First-principles data

| formula | symmetry | method | bulk modulus [GPa] |
|---|---|---|---|
| Ag2HgSe2 | P21/c | r2SCAN+rVV10 | 61 |